First-principles data

RbKPdTe2 (rubidium potassium palladium telluride) in Imm2, orthorhombic by r²SCAN => high-frequency relative permittivity 6.83
BiSbS2I2 in P2_1/m, monoclinic by r²SCAN => high-frequency relative permittivity 8.83
monoclinic potassium hexabromostannate(IV) by r²SCAN => high-frequency relative permittivity 3.36
BiTiSbO6 in P-31c, trigonal by HSE06 => high-frequency relative permittivity 4.95, lowest zone-centre optical mode frequency -35 1/cm, highest optical phonon frequency for q → 0 including the nonanalytic term 726 1/cm
TiSnO4 (titanium tin oxide) in P2/c, monoclinic by GGA-PBEsol => high-frequency relative permittivity 5.88, lowest zone-centre optical mode frequency 137 1/cm, highest optical phonon frequency for q → 0 including the nonanalytic term 767 1/cm
Hg2W2TeSe3 in P3m1 by r²SCAN => high-frequency relative permittivity 14.37
PtGeSe in Pca2_1, orthorhombic by r²SCAN => high-frequency relative permittivity 19.17, wavenumber of the softest optical phonon 101 1/cm, highest optical phonon frequency for q → 0 including the nonanalytic term 276 1/cm, maximum principal refractive index n_max 4.40, average transverse effective charge of platinum -2.56 e
Li4Al3Si3O12Br in P-43n by r²SCAN => high-frequency relative permittivity 2.43
HgPtS2 in C2/m by r²SCAN => high-frequency relative permittivity 9.96
tolovkite (IrSbS) in P213 by r²SCAN => high-frequency relative permittivity 14.59, lowest zone-centre optical mode frequency 110 1/cm, highest optical phonon frequency for q → 0 including the nonanalytic term 357 1/cm, inverse effective dielectric constant (1/ε_∞ − 1/ε_0) 0.0155
LiBiNb2O7 (lithium bismuth niobium oxide) in Aem2, orthorhombic by HSE06 => high-frequency relative permittivity 4.23, lowest zone-centre optical mode frequency 54 1/cm, highest optical phonon frequency for q → 0 including the nonanalytic term 983 1/cm
LiScMgSb2 (lithium scandium magnesium antimonide) in P3m1, trigonal by r²SCAN => high-frequency relative permittivity 14.25, lowest zone-centre optical mode frequency 88 1/cm, highest optical phonon frequency for q → 0 including the nonanalytic term 337 1/cm
dipotassium chromate in Pnma, orthorhombic by r²SCAN => high-frequency relative permittivity 2.75
Na2NiP2 (sodium nickel phosphide) in Cmcm, orthorhombic by r²SCAN => high-frequency relative permittivity 13.96, wavenumber of the softest optical phonon 70 1/cm, highest optical phonon frequency for q → 0 including the nonanalytic term 497 1/cm, maximum principal refractive index n_max 5.01, average transverse effective charge of nickel 0.01 e
VReO6 in I4 by r²SCAN => high-frequency relative permittivity 8.25, wavenumber of the softest optical phonon -209 1/cm, highest optical phonon frequency for q → 0 including the nonanalytic term 1051 1/cm, maximum principal refractive index n_max 3.23, maximum principal value of the vanadium Born effective charge tensor 10.51 e
LaBiNb2O8 (lanthanum bismuth niobium oxide) in C2, monoclinic by GGA-PBEsol => high-frequency relative permittivity 5.89, lowest zone-centre optical mode frequency 83 1/cm, highest optical phonon frequency for q → 0 including the nonanalytic term 783 1/cm, mean polar phonon frequency 121 1/cm
Ba(OH)F in Imm2, orthorhombic by r²SCAN => high-frequency relative permittivity 2.53
SrAlSiH in P3m1, trigonal by r²SCAN => high-frequency relative permittivity 11.28, lowest zone-centre optical mode frequency 152 1/cm, highest optical phonon frequency for q → 0 including the nonanalytic term 1357 1/cm, mean polar phonon frequency 205 1/cm
Bi2O3 in P-3m1 by r²SCAN => high-frequency relative permittivity 7.67, wavenumber of the softest optical phonon -62 1/cm, highest optical phonon frequency for q → 0 including the nonanalytic term 509 1/cm
Li2MgBr4 (lithium magnesium bromide) in Pmn2_1, orthorhombic by r²SCAN => high-frequency relative permittivity 2.67, lowest zone-centre optical mode frequency 38 1/cm, highest optical phonon frequency for q → 0 including the nonanalytic term 364 1/cm
Nb9O21(PO4) in C2 by r²SCAN => high-frequency relative permittivity 4.94, wavenumber of the softest optical phonon 70 1/cm, highest optical phonon frequency for q → 0 including the nonanalytic term 1111 1/cm, maximum principal refractive index n_max 2.22, maximum principal value of the niobium Born effective charge tensor 9.02 e
Li3Sr2Cl7 in C2/m by GGA-PBEsol => high-frequency relative permittivity 3.17, lowest zone-centre optical mode frequency 48 1/cm, highest optical phonon frequency for q → 0 including the nonanalytic term 417 1/cm, mean polar phonon frequency 73 1/cm
calcium difluoride in Fm-3m, cubic by r²SCAN => high-frequency relative permittivity 2.19, wavenumber of the softest optical phonon 262 1/cm, maximum vibrational wavenumber 476 1/cm; vs measured: electronic permittivity 2.06 (fluorite, above 10^12 Hz)
Tl2HfF6 (thallium hafnium fluoride) in P-3m1, trigonal by r²SCAN => high-frequency relative permittivity 2.88, wavenumber of the softest optical phonon 37 1/cm, highest optical phonon frequency for q → 0 including the nonanalytic term 582 1/cm, maximum principal refractive index n_max 1.71, maximum principal value of the hafnium Born effective charge tensor 4.96 e